intermetallic LaRhCo2 (R-3m, No. 166) / GGA-PBEsol / lowest Γ-point phonon frequency excluding acoustic modes (imaginary reported as negative) 65.01 cm^-1
beryllium cadmium selenide Be2Cd3Se5 (R3m, No. 160) / rev-vdW-DF2 / enthalpy of formation -0.56 eV per atom
intermetallic Hf2RhCu3 (P4mm, No. 99), at 4 GPa / r²SCAN+rVV10 / electronic density of states near the Fermi level (within about 0.2 eV) 0.460 states/eV per atom
cesium thallium iodide CsTlI2 (R3m, No. 160) / TASK (remark: doubtful) / harmonic average of the effective mass of holes over crystal directions 2.182 mₑ
indium gallium sulfide In5GaS8 (I-4, No. 82) / TM / electronic density of states near the Fermi level (within about 0.4 eV) 0.241 states/eV per atom
barium zinc germanide BaZnGe (P4/nmm, No. 129) / SG4 / calculated Eg 0.00 eV
lithium lanthanum aluminum oxide Li2LaAlO4 (I-42m, No. 121) / r²SCAN / atomic volume 11.2 Å³ per atom
Ga2Al2N3Sb (Cm, No. 8) / SOGGA / enthalpy of formation -0.34 eV per atom
titanium vanadium carbide TiVC (I41md, No. 109) / LDA / electronic density of states near the Fermi level (within about 0.4 eV) 0.730 states/eV per atom
Ga4AlN2As3 (R3m, No. 160), -0.5% biaxial strain in the (0001) plane / LDA / atomic volume 17.3 Å³ per atom
intermetallic MgAuZn (Pm, No. 6) / PET-MAD-S 1.6 (machine-learned potential) (remark: without LO-TO splitting) / highest-frequency Γ mode without LO–TO splitting 284 cm^-1
Nb5Cr (Cmmm) / HSE12+SOC / electronic density of states near the Fermi level (within about 0.2 eV) 0.865 states/eV per atom
Na4CuNCl2 (Immm, No. 71) / r²SCAN / theoretical density 2.309 g cm⁻³ / mean nearest-neighbour distance 2.339 Å / lattice constant a 3.649 Å / b-axis length 6.896 Å / c 13.74 Å / mean first-shell distance ⟨R⟩ for the Na site 2.379 Å
ruthenium aluminum silicide Ru2AlSi (Fm-3m, No. 225) / r²SCAN+rVV10 / electronic density of states near the Fermi level (within about 0.2 eV) 0.388 states/eV per atom / average band velocity magnitude at EF 6.706 10⁵ m/s
Cu2ZnGeTe4 (I-4, No. 82), +1% biaxial strain in the (110) plane, other dimensions held / GGA-PBEsol (remark: without LO-TO splitting) / highest-frequency Γ mode without LO–TO splitting 206 cm^-1
lithium yttrium selenide LiYSe2 (P4/mmm, No. 123) / GGA-PBEsol / atomic volume 22.3 Å³ per atom